DFT results

NiF3 in C2/m by r2SCAN+U+rVV10 shifted to the HSE06 gap => refractive index at 589 nm (at 20° from c) 1.57, refractive index at 589 nm (at 45° from a) 1.85, refractive index at 589 nm (along b) 1.94